r2SCAN meta-GGA predicts that heavily Zn-doped Si3Ge (P-4m2) with 2.08% substitution on the Si sublattice (7.5×10²⁰ cm⁻³) (ordered alloy, charge-neutral dopants repeated periodically, Si_2Ge_2-coordinated site, cell at the pristine-host r2SCAN lattice, site symmetry mm2 (C2v)) (remark: the same calculation in HSE06 missed its lab check; another form is close in energy, and other methods may prefer it) has a SOC-induced change in optical effective mass (undoped host, rigid bands, same hole concentration) of 2 %.

r2SCAN meta-GGA predicts that MgZnO2 (Pmc21) with Sb on 6.25% of the Zn sites (1.3×10²¹ cm⁻³) (ordered alloy, periodic array of neutral dopants, at the undoped r2SCAN lattice, site symmetry m) (remark: the same calculation in HSE06 missed its lab check; another form is close in energy, and other methods may prefer it) has a spin-orbit correction to the optical effective mass m*_opt in a rigid-band model of the pristine host at equal electron density of 0.0 %.

r2SCAN meta-GGA gives ZnTe (F-43m) with P on 3.12% of the Te sites (5.6×10²⁰ cm⁻³) (periodic array of neutral dopants, at the undoped r2SCAN+rVV10 lattice) (remark: the same calculation in HSE06 missed its lab check) a SOC-induced change in optical effective mass (undoped host, rigid bands, same hole concentration) of 13 %.

r2SCAN meta-GGA predicts that F-doped In2O3 (Ia-3, 4.8×10²⁰ cm⁻³, 1.04% of O sites substituted) (neutral dopants arranged periodically, cell fixed to the undoped r2SCAN cell) (remark: the same calculation in HSE06 missed its lab check) has a spin-orbit correction to the optical effective mass m*_opt in a rigid-band model of the pristine host at equal electron density of 0.0 %.

r2SCAN meta-GGA predicts that GaN (P63mc) with Zr on 1.39% of the Ga sites (6.1×10²⁰ cm⁻³) (periodic array of neutral dopants, at the undoped r2SCAN lattice) (remark: the same calculation in HSE06 missed its lab check) has a spin-orbit correction to the optical effective mass m*_opt in a rigid-band model of the pristine host at equal electron density of 0.0 %.

r2SCAN meta-GGA gives BAs (F-43m) with C on 3.12% of the As sites (1.1×10²¹ cm⁻³) (periodic array of neutral dopants, at the undoped r2SCAN lattice) (remark: the same calculation in HSE06 missed its lab check) a SOC-induced change in optical effective mass (undoped host, rigid bands, same hole concentration) of 10 %.

r2SCAN meta-GGA gives Zn2SnO4 (P4122) doped with W on 3.12% of the Zn sites (7.7×10²⁰ cm⁻³) (dopants neutral and periodically repeated, 6-fold coordinated by O, cell held at the undoped r2SCAN lattice, Wyckoff site symmetry 2) (remark: the same calculation in HSE06 missed its lab check) a spin-orbit correction to the optical effective mass m*_opt in a rigid-band model of the pristine host at equal electron density of 0.0 %.

r2SCAN meta-GGA gives ZnO (P63mc) with B on 1.39% of the Zn sites (5.9×10²⁰ cm⁻³) (periodic array of neutral dopants, at the undoped r2SCAN lattice) (remark: the same calculation in HSE06 missed its lab check) a spin-orbit correction to the optical effective mass m*_opt in a rigid-band model of the pristine host at equal electron density of 0.0 %.

r2SCAN meta-GGA gives Zn2SnO4 (P4122) with Cl on 1.56% of the O sites (7.7×10²⁰ cm⁻³) (periodic array of neutral dopants, site beside 3 Zn and 1 Sn, at the undoped r2SCAN lattice) (remark: the same calculation in HSE06 missed its lab check) a spin-orbit correction to the optical effective mass m*_opt in a rigid-band model of the pristine host at equal electron density of 0.0 %.

r2SCAN meta-GGA predicts that Bi-substituted ZnO (P63mc, Zn-site dopant fraction 2.78%, dopant concentration 1.2×10²¹ cm⁻³) (neutral dopants arranged periodically, cell fixed to the undoped r2SCAN cell) (remark: the same calculation in HSE06 missed its lab check) has a spin-orbit correction to the optical effective mass m*_opt in a rigid-band model of the pristine host at equal electron density of 0.0 %.

r2SCAN meta-GGA gives GaAlAs2:Si (P-4m2, 6.25% of As sites, [Si] = 1.4×10²¹ cm⁻³) (ordered alloy phase, periodic dopants in the neutral charge state, lattice vectors of the r2SCAN-relaxed undoped host) (remark: the same calculation in HSE06 missed its lab check) a SOC-induced change in optical effective mass (undoped host, rigid bands, same hole concentration) of 19 %.

r2SCAN meta-GGA predicts that P-doped Si3Ge (P-4m2, 1.04% of Si sites substituted, 3.8×10²⁰ cm⁻³) (ordered alloy, periodic array of neutral dopants, site beside 4 Si, at the undoped r2SCAN lattice, site symmetry -42m) (remark: the same calculation in HSE06 missed its lab check; another form is close in energy, and other methods may prefer it) has a spin-orbit correction to the optical effective mass m*_opt in a rigid-band model of the pristine host at equal electron density of 0.0 %.

r2SCAN meta-GGA predicts that heavily zinc-doped BAs (F-43m, 2.3×10²¹ dopant atoms/cm³ on 6.25% of the boron sites) (neutral dopants arranged periodically, cell fixed to the undoped r2SCAN cell) (remark: the same calculation in HSE06 missed its lab check) has a SOC-induced change in optical effective mass (undoped host, rigid bands, same hole concentration) of 6 %.